First-principles data

Formula & System & Functional & Remark & Result \\
\hline
β-Si3N4(0001) with 6.0 NH2 and 6.0 NH per nm² & etch step (*N)2(*NH)Si(OCH3) + H2O(g) → (*N)2(*NH)Si(OH) + CH3OH(g) (H2O replacing OCH3), 1.50 nm² cell & HSE06-D3(BJ)//r2SCAN+rVV10 with a ωB97M-V cluster correction & r2SCAN+rVV10 missed its lab check on barriers; a lower path may exist & activation energy from the adsorbed state 2.62 eV; ΔE$_{TS}$ vs. isolated reactants 2.14 eV; activation energy of the reverse reaction starting from the adsorbed products 2.90 eV \\
hydroxylated α-cristobalite SiO$_2$(101) (single silanols, 4.9 OH/nm²) & reaction Sn-O-H* + SiMe3(NMe2) → Sn-O-SiMe3* + HNMe2 (next cycle's ligand exchange; following O-H* + SnCl4 → O-SnCl3* + HCl and then O-SnCl3* + H2O → O-SnCl2(OH)* + HCl and then O-SnCl2(OH)* + H2O → O-SnCl(OH)2* + HCl and then O-SnCl(OH)2* + H2O → O-Sn(OH)3* + HCl; the grafted Sn is bonded to one O and one OH of the surface), 1.63 nm² supercell & r2SCAN+rVV10 & this method missed its lab check on barriers; a barrierless path may exist; a higher saddle may lie on the way; the reference surface relaxed to a lower form; the saddle covers only a later part of the step; the starting fragment isn't quite the equation's & energy barrier from the path's initial state 0.68 eV; ΔE$_{TS}$ (vs. separated reactants) -0.46 eV \\
Ge(111) with one F on each top Ge atom & etch step (*Ge)3GeF + MeOH(g) → (*Ge)3Ge(OCH3) + HF(g) (MeOH replacing F), 1.25 nm² surface cell & HSE06-D3(BJ)//r2SCAN+rVV10 & r2SCAN+rVV10 missed its lab check on barriers & activation energy from the adsorbed state 0.48 eV; ΔE$_{TS}$ (relative to the separated reactants) -0.07 eV; activation energy of the reverse reaction, measured from the adsorbed products 0.38 eV; E$_a$,overall (largest rise from any state to a later one, incl. desorption) 0.48 eV \\